Computed values

compound  symmetry  case  theory  result
AgAlSe2O8  C2/m  -  AM05  theoretical smallest direct gap 2.042 eV
TiPd7  Fm-3m  +1.5% biaxial strain in the (001) plane  HSE06  volume 15.0 Å³/atom